Formula & Space group & System & Functional & Magnetization M [μB/atom] \\
\hline
1T-VSe2 & P-3m1 & -0.8% biaxial strain in the (0001) plane & r2SCAN+D3(BJ) & 0.36 \\